Q: What does r2SCAN give for an O atom (bonded to 4 In; 2.81 Å from the defect) at interstitial H (charge +1; as a hydroxyl; nearest metals In at 2.5 Å, In at 2.6 Å, Ga at 2.6 Å, In at 3.0 Å and In at 3.3 Å) in amorphous InGaO_x (In/Ga = 2/1) (remark: such values missed their lab check; a learned potential made the glass)?
A: The ¹⁷O quadrupolar coupling constant C_Q is 2.31 MHz and the quadrupolar asymmetry is 0.81.

Q: What does ωB97M-V//ωB97X-D3(BJ) give for the gas-phase ion-pair formation e⁻ + VHEt3 → VHEt2⁺ (rearranged) + C2H5⁻ + e⁻ (remark: not checked against measurements; unsure, as CCSD(T) disagrees; a ground state's spin is unsure)?
A: The minimum energy thermochemically required for the reaction at 0 K is 8.55 eV.

Task: estimate the harmonic transition-state theory on RPBE//rev-vdW-DF2 result for SiH3CH3(a) → SiH2CH3(a) + H(a) on Si-terminated TaSi2(10-12) predosed to a coverage of 7.9 Br atoms/nm² (periodic surface cell of 1.53 square nanometres) (remark: the layer has a lower arrangement that the search missed; the surface itself rearranges; the layer rearranges into a higher form than its reference, and a lower one may exist; may include a further rebuilding of the surface; only an estimate, as no saddle converged).
Answer: log10 of the reactive sticking probability at 300 °C, assuming no blocking by the layer -21.6

Task: estimate the HSE06 ΔSCF on r²SCAN geometries result for a Ga atom (with a share of the trapped electrons; neighbours O at 1.88, 1.92 and 1.93 Å; nearest metal Ga at 2.53 Å; 2.83 Å from the defect) at interstitial H (charge -1; as a hydroxyl; nearest metals Ga at 2.5 Å, Ga at 2.6 Å, In at 2.6 Å, Ga at 2.8 Å and In at 2.8 Å) in amorphous InGaO_x (In/Ga = 1/2) (remark: not checked against measurements; a learned potential made the glass; metals trap two of the electrons, and in HSE06 such forms are almost never as stable as charge +1; includes a lasting rearrangement of the glass; without the cell's charged background, about 0.2 eV higher per unit of positive charge).
Answer: Ga 2p BE shift vs. mean Ga BE of the defect-free film -0.24 eV

Task: estimate the r²SCAN+rVV10 result for the band of the antisymmetric C-H stretch of CH3 bonded to C (2 modes per cell) at the reacting site after the step O-H* + O-Si(nPr)Cl2* → (O)2Si(nPr)Cl* + HCl (earlier: Si(nPr)Cl3 binds at O-H and loses Cl as HCl) on amorphous SiO2 surface carrying 4.1 × 10¹⁴ OH/cm² (slab model with a cell area of 1.5 nm²) (remark: such values missed their lab check in r2SCAN+rVV10; one small patch, and a learned potential made the glass; the product may have lower forms).
Answer: harmonic vibrational frequency of the band's lowest mode 3093 1/cm and harmonic wavenumber of the highest mode in the band 3102 1/cm

Task: estimate the ωB97M-V/SMD//B3LYP-D4 with no outer waters result for Ag(NO3)2(H2O)2⁻ (aq) (roughly seesaw, singlet, ligand bound by 2 O; ligand, in any protonation state: nitrate).
Answer: E(HOMO) -9.752 eV, E_LUMO (possibly a diffuse state) 0.489 eV, implicit-solvent free energy of solvation -245.1 kJ/mol and dipole moment relative to the centre of mass 14.65 D

Task: estimate the optB86b-vdW result for a bilayer of BiTeBr (Te-Bi-Br from the bottom) on BiTeBr (Br-Bi-Te from the bottom) sliding from AcB CaB to AcB AbC stacking (sites lettered from the bottom, anions in capitals) (remark: not checked against measurements).
Answer: lattice parameter fixed to that of the isolated monolayer 4.265 Å, change in the electrostatic potential step (top vacuum minus bottom vacuum) 88.9 mV, switchable P_2D (half the absolute change in vertical dipole per area) 0.393 pC/m, 2D elastic tensor component C11 of one layer 29.7 N/m and 2D elastic tensor component C12 of one layer 8.0 N/m

Task: estimate the r²SCAN+rVV10 result for a shorted capacitor of polar (Pca21) Hf0.5Zr0.5O2 (001) between O-ended IrO2(100) electrodes (8 cation planes thick, ordered alloy, rutile IrO2 strained to fit the film, abrupt single-domain model, polarization counted from cubic fluorite, with 1/2 N added for each outermost cation at its top interface, polarized toward the top interface) (remark: not checked against measurements; the reference film became distorted at an interface; includes any change in the interface's reconstruction).
Answer: ΔE vs. the stoichiometric interface (ref. N2, 0 K, uncorrected) 1.72 eV per N added

Task: estimate the HSE06 result for near-interfacial oxygen vacancy in the Al2O3/Ge(001) system (d = 0.4 Å into a-Al2O3 from interface #1, Ge(001) (upper face)/Al2O3, site CN = 1 (Al) + 2 (Ge)) (remark: one site in one model; one charge is only metastable; includes a wider rearrangement of the stack; the carrier is trapped on other atoms nearby; its rebonding leaves an atom further out short of a bond; not converged with the cell's size; this method missed its lab check; includes rebonding).
Answer: mass-weighted structural difference between the equilibrium geometries in charge states 0 and -2 24.1 amu^½ Å

Task: estimate the DD-r²SCAN result for Mg on B's site in BN in F-43m (in its lowest form at each charge) (remark: not checked against measurements).
Answer: P_min (q = 0), lowest principal value of the elastic dipole tensor Pij (P > 0 for expansion) 22.0 eV, intermediate principal elastic dipole component, charge 0 (sign convention: positive = expansive) 27.1 eV and largest principal value of the elastic dipole tensor in charge state 0 (positive for lattice expansion) 27.1 eV

Q: What does harmonic transition-state theory on optB88-vdW//rev-vdW-DF2 give for the reaction Hf(CH3)2Cp2* → Hf(CH3)Cp2* + CH3* on Hf/N-terminated HfN(100) (remark: the same calculation in rev-vdW-DF2 missed its lab check on barriers; an adsorbed state has a lower form, perhaps behind a barrier)?
A: The decadic logarithm of the forward rate coefficient in s⁻¹ at 200 °C is 5.3, the decadic logarithm of the forward rate coefficient in s⁻¹ at 300 °C is 6.4 and the decadic logarithm of the forward rate coefficient in s⁻¹ at 400 °C is 7.2.

Q: What does ωB97M-V/C-PCM//B3LYP-D4 give for the aqueous cleavage of the Zn-O bond of Zn(OH)(H2O)2-OZn(OH)(H2O)2 (a cluster model of an oxide of In, Ga, Zn or Sn, such as IGZO or ITO) by HCl (3 further explicit waters, etchant at 1 mol/L, its parts already together, a path on which the metal first binds the new group) (remark: this method missed its lab check; includes the metal's uptake of water; the metal may hold too few waters; forms with a further bridge, which can be much lower, were left out)?
A: The ΔG‡(TS2) with respect to the separated reactants for Zn–O bond scission at 25 °C is -72.1 kJ/mol.

Task: estimate the rev-vdW-DF2 result for the band of the antisymmetric N-C stretch of CH3 bonded to N (mixed with the rock of CH3 bonded to N; the 3rd highest in wavenumber of 3 such; 2 modes per cell) at the reacting site after the step Ti(NMe2)4 → Ti(NMe2)3* + NMe2* on bare Ru(0001) (1.0 nm² cell) (remark: the product may have lower forms).
Answer: bond length averaged over the stretching bonds 1.468 Å

Q: What does optB88-vdW//rev-vdW-DF2 give for dissociation of MoO2(acac)2* into MoO(acac)2* and O* on Mo(110) predosed with 4.6 H per nm² (1.75 nm² cell, acac: acetylacetonate) (remark: the same calculation in rev-vdW-DF2 missed its lab check on clean surfaces' barriers)?
A: The apparent activation energy relative to the gas-phase reactant is -5.68 eV.

Q: What does transition-state theory with Eckart tunneling on ωB97M-V//ωB97X-D3(BJ) give for the gas-phase protolysis TaH3Cp2 + CH3OH → TaH3(CH3O)Cp + CpH (remark: this method missed its lab check on rates)?
A: The log₁₀[k∞(100 °C)/(cm³ molec⁻¹ s⁻¹)] is -33.3, the log₁₀[k∞(200 °C)/(cm³ molec⁻¹ s⁻¹)] is -29.2, the log₁₀[k∞(300 °C)/(cm³ molec⁻¹ s⁻¹)] is -26.5 and the log₁₀[k∞(400 °C)/(cm³ molec⁻¹ s⁻¹)] is -24.5.

Q: What does r²SCAN ΔSCF on r²SCAN+rVV10 geometries give for a Si atom (bonded to 2 H and 2 N, and to O of the surface) of intact adsorbed SiH2(NHtBu)2 on non-crystalline InGaZnO4 carrying 6.9 OH per nm² of surface (adsorption density 0.43 nm⁻²) (remark: not checked against measurements; one small patch, and a learned potential made the glass; the surface is metastable, as it has a lower form; a bond of the surface opens)?
A: The core-level Si 2p3/2 binding-energy shift (relative to Si bonded to 2 H and 2 N in gaseous SiH2(NHtBu)2) is -0.80 eV, the initial-state part of the Si 2p3/2 shift (relative to Si bonded to 2 H and 2 N in gaseous SiH2(NHtBu)2) is 0.45 eV and the final-state (screening) part of the Si 2p3/2 shift (relative to Si bonded to 2 H and 2 N in gaseous SiH2(NHtBu)2) is -1.25 eV.

Task: estimate the r²SCAN with HSE06 band edges result for Co on Zn's site in MgZn3Se4 in P-43m (an ordered alloy) (remark: less sure for a partly filled d or f shell; the host's gap may be too narrow; this method missed its lab check).
Answer: acceptor ionization energy (0/−) 2.47 eV and (0/−) acceptor level below the conduction band 0.17 eV

Task: estimate the r2SCAN result for dangling bond on a germanium atom with two Ge and one O nearest neighbors, in the vicinity of the GeO2/Ge(001) interface (0.9 Å into the Ge from interface 1, total charge 0, reaction: Ge-H + NH3 → Ge-NH2 + H2) (remark: one path at one site in one model; the bonds that change differ from those named; an end point may not be fully relaxed; may include a change elsewhere in the stack; more than one step, with one saddle converged; the path dips below its start; not checked against measurements).
Answer: ΔE‡ (forward) 1.40 eV

Q: What does r²SCAN+rVV10 on r²SCAN geometries give for an added Nb atom in a-Si3N4 (total charge +3, EF halfway between the band edges, sample mean over cells with the metal at each cell's lowest-energy site) (remark: not checked against measurements; a learned potential made the glass; the guest binds to a flaw of the glass in some cells)?
A: The solution energy relative to bulk Nb is 2.99 eV and the formation energy with μ_Nb set to the energy of an isolated Nb atom is -3.77 eV.

Q: What does LAK on r²SCAN geometries give for a Ga atom (neighbours O at 1.81, 1.82 and 1.83 Å; H at 1.74 Å; nearest metal Ga at 2.90 Å; 1.74 Å from the defect) at an O vacancy holding one H (charge +1; as H on metal; the missing O was bonded to 1 In and 2 Ga; nearest metals Ga at 1.9 Å, Ga at 1.9 Å, In at 2.4 Å, In at 3.4 Å and Ga at 3.5 Å) in amorphous InGaO_x (In/Ga = 1/1) (remark: such values missed their lab check; a learned potential made the glass)?
A: The ⁷¹Ga C_Q is 21.0 MHz and the quadrupolar asymmetry is 0.63.

Task: estimate the HSE06 on r²SCAN+rVV10 geometries result for wz-AlN:Mg,Si with 16.7% Mg and 16.7% Si as percentages of all cation sites ((0001) film under +2% biaxial strain, one quasirandom Al32Mg8Si8N48 supercell, lowest of the unconstrained polarization-reversal paths found, 48 f.u. reversed).
Answer: calculated bandgap (at the transition state) 4.02 eV

Task: estimate the optB88-vdW//rev-vdW-DF2 result for Ni(CH2CHCH2)2* → Ni(CH2CHCH2)(CH2CHCH)* + H* on δ-Ni2Si(100) (axes b < a < c), Ni termination, 22.9 Ni per nm² precoverage (periodic surface cell of 1.05 square nanometres) (remark: the same calculation in rev-vdW-DF2 missed its lab check on clean surfaces' barriers; close to its periodic image, so may depend on the cell's size; an adsorbed state may be short-lived; the program warned about an electronic state).
Answer: energy barrier for the surface reaction from the adsorbed initial state 0.55 eV

Task: estimate the r²SCAN+rVV10 result for one triplet O2 molecule in HfAl2O5 in the amorphous state (at one cell's bottleneck, in a ring of 3 Al, 2 Hf and 5 O atoms, centred 1.55 Å from the nearest atom of the undisturbed glass, closest contact O to Al 2.09 Å, at the transition state) (remark: a learned potential made the glass; bonds of the glass change; the search can miss sites where the gas takes an electron or reacts; for the intact gas, which may also react with the glass; the gas is partly an ion, which semilocal DFT favours; the barrier is only a lower bound for its path; a lower path may be missing).
Answer: highest harmonic vibrational wavenumber of the guest in the rigid glass 1260 1/cm, harmonic wavenumber ν̃ of the 2nd highest guest mode in a rigid glass matrix 390 1/cm, guest harm. vib. freq. (3rd highest, glass fixed) 330 1/cm, 4th highest harmonic frequency of the guest (host atoms fixed) 300 1/cm and 5th highest harmonic frequency of the guest (host atoms fixed) 250 1/cm

Task: estimate the transition-state theory on PBEsol result for an isolated Nb adatom at the A-type step (square microfacet) of Pt(111) (remark: the same calculation in r2SCAN+rVV10 missed its lab check on barriers; the adatom is metastable, as it's lower once it enters or rearranges the surface).
Answer: rate constant k(25 °C) per path for descent of the step by hopping 6.3e-10 s⁻¹, rate constant k(100 °C) per path for descent of the step by hopping 1.5e-05 s⁻¹, rate constant k(250 °C) per path for descent of the step by hopping 1.5 s⁻¹ and rate constant k(400 °C) per path for descent of the step by hopping 860 s⁻¹